At the r²SCAN level, PuSb3 (#12) shows a calculated VBM–CBM gap of 0.00 eV.
According to r²SCAN+rVV10, CdSnSbP (#9) has a calculated VBM–CBM gap of 0.30 eV.
At the HSE06 level, gadolinium pyrogermanate (Gd2Ge2O7) (#1) shows a calculated VBM–CBM gap of 5.21 eV.
According to GW (G0W0 from r²SCAN), K2Sr3I8 (C2/m) has a calculated VBM–CBM gap of 6.69 eV.
At the HSE06 level, NaBa4B3N6 (#229) shows a calculated VBM–CBM gap of 3.21 eV.
At the HSE06 level, Kurrol's salt (sodium metaphosphate) (#14) shows a calculated VBM–CBM gap of 7.06 eV.
At the G0W0 with spin-orbit coupling level, ScGa(BO3)2 (#148) shows a calculated VBM–CBM gap of 7.82 eV.
According to HSE06, HfZr2N4 (#62) has a calculated VBM–CBM gap of 2.00 eV.
According to HSE06, calcium pyrotantalate (Ca2Ta2O7) (#63) has a calculated VBM–CBM gap of 4.43 eV.
According to HSE06, Cu2ZnGeTeS3 (P1) has a calculated VBM–CBM gap of 1.52 eV.
At the HSE06 level, ZnIn2SiAs4 (I-42m) shows a calculated VBM–CBM gap of 1.10 eV.
According to GW (G0W0 from r²SCAN), BaS4O13 (#15) has a calculated VBM–CBM gap of 9.09 eV.
At the G0W0 with spin-orbit coupling level, Ca6HfO8 (#225) shows a calculated VBM–CBM gap of 6.94 eV.